DFT results

We ran PBEsol on HSE06 geometries on the Fe–Ge complex (Fe_i–Ge_Si) in Si (silicon) (charge +1, spin 3/2, about Cs symmetry, nucleus: Si with 4 Si at 2.36 to 2.42 Å and 1 Fe at 2.71 Å, 2.71 Å from the atom with the most spin, mean of 2 alike) and found that its N↑ − N↓ in the atom's Voronoi cell is 0.012 electrons.